Computed values

PBEsol, harmonic predicts that PaPd2Ge2 (space group I4/mmm, no. 139) (element: Ge) has a PBEsol frequency of the lowest zone-center optical mode (imaginary given as negative) of 70 cm^-1, a highest Γ-point phonon frequency without LO-TO splitting (PBEsol) of 294 cm^-1, a min ωph(q) over cell-doubling q (PBEsol, < 0 if imaginary) of 39 cm^-1, a most negative imaginary-mode wavenumber calculated with the PBEsol functional (0 if none) of 0 cm^-1, an ω_max (PBEsol phonons) of 294 cm^-1 and a PBEsol mean phonon frequency ⟨ω⟩ of 139 cm^-1.
PBEsol, harmonic predicts that 211 MAX phase Lu2SnC (element: Sn) has a PBEsol frequency of the lowest zone-center optical mode (imaginary given as negative) of 40 cm^-1, a highest Γ-point phonon frequency without LO-TO splitting (PBEsol) of 511 cm^-1, a min ωph(q) over cell-doubling q (PBEsol, < 0 if imaginary) of 25 cm^-1, a most negative imaginary-mode wavenumber calculated with the PBEsol functional (0 if none) of 0 cm^-1, an ω_max (PBEsol phonons) of 549 cm^-1 and a PBEsol mean phonon frequency ⟨ω⟩ of 190 cm^-1.
PBEsol, harmonic gives TlAcTe2 (space group R-3m) a PBEsol frequency of the lowest zone-center optical mode (imaginary given as negative) of 42 cm^-1, a highest Γ-point phonon frequency without LO-TO splitting (PBEsol) of 113 cm^-1, a min ωph(q) over cell-doubling q (PBEsol, < 0 if imaginary) of 28 cm^-1, a most negative imaginary-mode wavenumber calculated with the PBEsol functional (0 if none) of 0 cm^-1, an ω_max (PBEsol phonons) of 133 cm^-1 and a PBEsol mean phonon frequency ⟨ω⟩ of 71 cm^-1.
PBEsol, harmonic predicts that NbZn2 (space group Fd-3m, no. 227) (element: Zn) has a PBEsol frequency of the lowest zone-center optical mode (imaginary given as negative) of 103 cm^-1, a highest Γ-point phonon frequency without LO-TO splitting (PBEsol) of 336 cm^-1, a min ωph(q) over cell-doubling q (PBEsol, < 0 if imaginary) of 107 cm^-1, a most negative imaginary-mode wavenumber calculated with the PBEsol functional (0 if none) of 0 cm^-1, an ω_max (PBEsol phonons) of 336 cm^-1 and a PBEsol mean phonon frequency ⟨ω⟩ of 176 cm^-1.
PBEsol, harmonic gives LiCaMg3Ge3 (space group Pmm2, no. 25) (element: Ca) a PBEsol frequency of the lowest zone-center optical mode (imaginary given as negative) of 69 cm^-1, a highest Γ-point phonon frequency without LO-TO splitting (PBEsol) of 338 cm^-1, a min ωph(q) over cell-doubling q (PBEsol, < 0 if imaginary) of 49 cm^-1, a most negative imaginary-mode wavenumber calculated with the PBEsol functional (0 if none) of 0 cm^-1, an ω_max (PBEsol phonons) of 351 cm^-1 and a PBEsol mean phonon frequency ⟨ω⟩ of 188 cm^-1.
PBEsol, harmonic gives CdBeSiO4 (space group I-4, no. 82) a PBEsol frequency of the lowest zone-center optical mode (imaginary given as negative) of 112 cm^-1, a highest Γ-point phonon frequency without LO-TO splitting (PBEsol) of 897 cm^-1, a min ωph(q) over cell-doubling q (PBEsol, < 0 if imaginary) of 39 cm^-1, a most negative imaginary-mode wavenumber calculated with the PBEsol functional (0 if none) of 0 cm^-1, an ω_max (PBEsol phonons) of 1024 cm^-1 and a PBEsol mean phonon frequency ⟨ω⟩ of 481 cm^-1.
PBEsol, harmonic gives RbNbBr2Cl4 (space group P-1) (element: Rb) a PBEsol frequency of the lowest zone-center optical mode (imaginary given as negative) of 30 cm^-1, a highest Γ-point phonon frequency without LO-TO splitting (PBEsol) of 338 cm^-1, a min ωph(q) over cell-doubling q (PBEsol, < 0 if imaginary) of 9 cm^-1, a most negative imaginary-mode wavenumber calculated with the PBEsol functional (0 if none) of 0 cm^-1, an ω_max (PBEsol phonons) of 372 cm^-1 and a PBEsol mean phonon frequency ⟨ω⟩ of 133 cm^-1.
PBEsol, harmonic gives LiNi2P2 (space group I4/mmm, no. 139) a PBEsol frequency of the lowest zone-center optical mode (imaginary given as negative) of 169 cm^-1, a highest Γ-point phonon frequency without LO-TO splitting (PBEsol) of 496 cm^-1, a min ωph(q) over cell-doubling q (PBEsol, < 0 if imaginary) of 82 cm^-1, a most negative imaginary-mode wavenumber calculated with the PBEsol functional (0 if none) of 0 cm^-1, an ω_max (PBEsol phonons) of 496 cm^-1 and a PBEsol mean phonon frequency ⟨ω⟩ of 252 cm^-1.